Computed values

With TASK, we obtain for Cd2Zn2SSe3 in P3m1 a hole eff. mass (directional harmonic avg.) of 0.460 m₀.
With PET-MAD-S 1.6 (machine-learned potential), we obtain for Pb8S5SeTe2 in P2/m a bulk modulus B of 50 GPa.
With HSE, we obtain for Y6Ga3O2 in I4/mmm an E_form of -1.50 eV atom⁻¹.
Calculations on CaSnS2 in P4/nmm (initial space group: Pmn21) with rMS-RPBEl yield an E_form of -1.19 eV atom⁻¹.
With PBEsol+SOC, we obtain for AuPd3 in Cmmm an electronic density of states near the Fermi level (within about 0.2 eV) of 1.487 states/eV per atom.
Calculations on TaNbV2O6 in R3 (spin-polarized, FM) with r²SCAN yield an average volume per atom of 11.1 A^3/atom.
Calculations on CoNi5 in P4/mmm (biaxial ε∥ = +1.5%, (001) plane) with PET-OMat-S (machine-learned potential) yield an E(ε) − E(0) of 3.627 meV per atom and a half-trace of the in-plane stress tensor (compression negative) of 3.448 GPa.
With PET-OMAD-S (machine-learned potential), we obtain for BeHgZn2S4 in R3m an elastic constant C44 of 21.90 GPa, a VRH Poisson's ratio of 0.334, a speed of sound (longitudinal, polycrystalline) of 4.633 km/s, a polycrystalline shear wave velocity of 2.313 km/s and a Debye temperature from elastic constants of 288.4 K.
Calculations on Ag3In2Sn3 in R-3m with MS0 yield an electronic density of states near the Fermi level (within about 0.2 eV) of 0.327 states/eV per atom.
With HSE, we obtain for MgAuBi in P63/mmc an E_form of -0.10 eV atom⁻¹.
Calculations on ZrAgGe2 in P4/nmm with r²SCAN yield a ρ of 7.915 g/cc, an average nearest-neighbor distance ⟨dNN⟩ of 2.759 Å, a unit-cell parameter a of 3.862 Å, a c of 9.690 Å and an average Zr-site bond length (12 nearest neighbors) of 3.008 Å.
Calculations on Nb4Mn3Fe in Pmmm (+1.6% biaxial strain in the (010) plane) with PET-OMat-S (machine-learned potential) yield an average volume per atom of 14.7 A^3/atom.